Computed values

Task: estimate the r2SCAN with HSE06 band edges result for a Zn vacancy defect in Cd4ZnS5 (space group R3m) (remark: further charges may be stable).
Answer: unpaired electron count at charge +2 0.00, unpaired electron count at charge 0 0.00, unpaired electron count at charge -1 1 and unpaired electron count at charge -2 0.00

Task: estimate the r2SCAN+rVV10 result for a (001)-oriented surface of Cr2TiTe4 (space group C2/m) (a half-occupied layer of Cr termination above Te).
Answer: work function 4.6 eV

Task: estimate the DD-RSH-CAM result for F on Se's site in Sc2Se3 (space group Fddd) (site 32h at 0.12 0.37 0.21) (remark: further charges may be stable).
Answer: (+1/0) thermodynamic transition level above the valence band edge 1.70 eV and donor ionization energy (+1/0) 0.02 eV

Q: What does r2SCAN+rVV10 give for a (010)-oriented surface of Mg3Se2S (space group Cc) (Mg2Se2 termination above Mg2SeS and, on the other side, Mg2SeS termination above Mg2SeS)?
A: The averaged surface energy E_surf is 0.67 J/m² and the mean direction-averaged surface stress (tensile positive) is 0.1 N/m.

Task: estimate the r2SCAN result for the (311) surface of ZrAuIn (space group F-43m) (ending in In over Zr, from the bulk band edges).
Answer: EA 3.8 eV

Q: What does DD-RSH-CAM give for C at the O position in CrVO4-type indium(III) phosphate (space group Cmcm) (site (0, 0.25, 0.06), multiplicity 8, Wyckoff letter f)?
A: The (+2/+1) thermodynamic transition level above the valence band edge is 3.04 eV, the (+2/+1) thermodynamic transition level below the conduction band edge is 3.58 eV, the (-1/-2) thermodynamic transition level above the valence band edge is 5.58 eV and the (-1/-2) thermodynamic transition level below the conduction band edge is 1.04 eV.

Q: What does HSE06 give for the Mg-O pair (Mg_Si–O_C) in 4H-silicon carbide?
A: The binding energy of the complex for EF at the VBM (isolated defects minus complex) is 1.71 eV, the binding energy of the complex for EF at midgap (isolated defects minus complex) is 3.56 eV, the binding energy of the complex for EF at the CBM (isolated defects minus complex) is 1.84 eV and the binding energy of the complex for neutral pair from neutral constituents (isolated defects minus complex) is 6.17 eV.

Task: estimate the HSE06 result for Ag migration by the interstitial mechanism in SrTiO3 (space group I4/mcm) (tetragonal, charge +2, unpaired electrons: 1).
Answer: migration barrier for 3D diffusion 2.08 eV

Q: What does HSE06 give for an Al vacancy defect in mullite-type Bi2Al4O9 (atomic position 4e: 0, 0, 0.26) (remark: further charges may be stable)?
A: The (+1/0) thermodynamic transition level above the valence band edge is 1.16 eV, the donor ionization energy (+1/0) is 2.94 eV, the acceptor ionization energy (0/-1) is 1.24 eV, the (0/-1) thermodynamic transition level below the conduction band edge is 2.85 eV, the (-1/-2) thermodynamic transition level above the valence band edge is 1.36 eV and the (-1/-2) thermodynamic transition level below the conduction band edge is 2.74 eV.

Task: estimate the HSE06 result for a (001)-oriented surface of BaIn2Te2S2 (space group Cccm) (a half-occupied layer of Ba termination above Te, from the bulk band edges).
Answer: EA 2.3 eV

Q: What does r2SCAN give for a (100)-oriented surface of BaMg4Sn2 (space group P42/mnm) (a half-occupied layer of Ba termination above Mg)?
A: The mean tensile surface stress (τ11 + τ22)/2 is 0.0 N/m.

Task: estimate the r2SCAN result for a (11-2)-oriented surface of La5Sn2O12 (space group C2/m) (SnO4 termination above O and 5 La).
Answer: work function 5.2 eV

Q: What does r2SCAN+rVV10 with HSE06 band edges give for N at the Se position in Ba2SiSe4 (space group P21/m) (4f position, fractional coordinates 0.01, 0.51, 0.28, optimal growth conditions for forming this defect) (remark: further charges may be stable)?
A: The E_form at the VBM (q = +1) is 4.05 eV, the E_form at the VBM (q = 0) is 3.18 eV and the E_form at the VBM (q = -1) is 4.08 eV.

Task: estimate the r2SCAN+rVV10 with HSE06 band edges result for Te vacancy in Mg3TeSe2 (space group Cc) (in the growth that favours it most) (remark: further charges may be stable).
Answer: formation energy for EF in the middle of the band gap 1.71 eV

Task: estimate the PBE0 result for the Ge-Si pair (Ge_Zr–Si_Zr) in monoclinic zirconium dioxide (space group P21/c).
Answer: binding energy of the complex for (Ge_Zr–Si_Zr)⁺¹ formed from Ge_Zr⁰ + Si_Zr⁺¹ (isolated defects minus complex) 0.55 eV, binding energy of the complex for (Ge_Zr–Si_Zr)⁰ formed from Ge_Zr⁰ + Si_Zr⁰ (isolated defects minus complex) 0.48 eV and binding energy of the complex for (Ge_Zr–Si_Zr)⁻² formed from Ge_Zr⁻² + Si_Zr⁰ (isolated defects minus complex) 0.64 eV

Q: What does r2SCAN+rVV10 give for a (101)-oriented surface of cesium tetrachlorochromate(II) (space group I4/mmm) (a half-occupied layer of Cl termination above Cs)?
A: The mean tensile surface stress (τ11 + τ22)/2 is 0.1 N/m.

Q: What does HSE06 give for a random alloy of La0.625Bi0.375VO4 (space group I41/amd)?
A: The theoretical band gap including spin-orbit coupling is 4.39 eV.

Task: estimate the HSE06 result for a (111)-oriented surface of FeSi-type ruthenium monosilicide (space group P213) (Si termination above 3 Ru, from the bulk band edges).
Answer: valence band maximum below the vacuum level 5.2 eV

Task: estimate the r2SCAN+rVV10 result for Tl2PuBrCl4 (space group R-3m).
Answer: formation energy -1.8 eV per atom

Q: What does r2SCAN give for the (110) surface of BaPtGa (space group P213) (ending in Ba over BaPtGa)?
A: The specific surface energy is 0.7 J/m².

Task: estimate the r2SCAN result for a neutral P vacancy defect in magnesium germanium phosphide (space group I-42d) (P-rich conditions).
Answer: E_f (unrelaxed) 2.72 eV and ΔM_net 1 μB

Task: estimate the HSE06 result for the (101) surface of Zn3Te2Se (space group Cc) (ending in Zn over ZnTe2Se, from the bulk band edges).
Answer: valence band maximum below the vacuum level 5.8 eV

Q: What does r2SCAN with HSE06 band edges give for Mg on the Si site in Na2MgSi5O12 clinopyroxene (Wyckoff position 2f (0.5, 0.85, 0.25)) (remark: further charges may be stable)?
A: The zero-phonon line (ZPL) for electron capture at q = -1 is 4.53 eV, the Franck–Condon shift for electron capture at charge -1 is 1.78 eV, the mean phonon energy Eph for capture of an electron by the -1 charge state is 76 meV, the lower bound on the Huang–Rhys factor S for electron capture in charge state -1 is 23.4, the classical ΔEb for nonradiative electron capture at charge -1 is 1.06 eV and the PL band maximum ħω_max for radiative capture of a CBM electron in charge state -1 is 2.75 eV.

Q: What does r2SCAN+rVV10 with HSE06 band edges give for La on Ca's site in SrCa3Te4 (space group Cmmm) (site 4f at 0.25 0.25 0.5, in the growth that favours it most)?
A: The formation energy for EF in the middle of the band gap is -0.49 eV.

Q: What does HSE06 give for a random alloy of ZnTe0.244Se0.756 (space group F-43m)?
A: The theoretical band gap including spin-orbit coupling is 2.06 eV, the theoretical bandgap bowing coefficient b is 1.14 eV and the band gap bowing with SOC is 1.21 eV.

Q: What does HSE06 give for the N-H pair (N_B–H_i) in hexagonal boron nitride (remark: some electrons of N_B–H_i(-3) may be the host's own; N_B–H_i(-3) may not be converged; shallow levels aren't counted)?
A: The lowest stable charge state q_min is -3 e.

Task: estimate the r2SCAN with HSE06 band edges result for Zn on Pt's site in ZnPtF6 (space group R-3) (remark: further charges may be stable).
Answer: unpaired electron count at charge -1 1 and unpaired electron count at charge -2 0.00

Task: estimate the DD-RSH-CAM result for an O vacancy defect in columbite magnesium niobate (Wyckoff 8d, x = 0.08, y = 0.12, z = 0.59) (remark: further charges may be stable).
Answer: (-1/-2) thermodynamic transition level above the valence band edge 5.49 eV and (-1/-2) thermodynamic transition level below the conduction band edge 1.04 eV

Q: What does r2SCAN+rVV10 with HSE06 band edges give for a Sb self-interstitial in tetradymite-type Sb2Te2Se (at the allowed chemical potentials that minimize its formation energy) (remark: further charges may be stable)?
A: The formation energy for EF in the middle of the band gap is 1.52 eV.

Task: estimate the HSE06 result for the (11-23) surface of beta-LaSc3(BO3)4 (space group R32) (ending in O over 2 O, O and La, from the bulk band edges).
Answer: valence band maximum below the vacuum level 7.6 eV

Task: estimate the RPA+ on r2SCAN's orbitals result for La interstitial migration in zincblende gallium(III) arsenide (+3 charge state).
Answer: activation energy for 3D migration 1.28 eV

Task: estimate the r2SCAN result for a (11-20)-oriented surface of MgZn4Se5 (space group P3m1) (MgZn4Se5 termination above MgZn4Se5).
Answer: outward relaxation of surface Mg atoms relative to the slab center -0.19 Å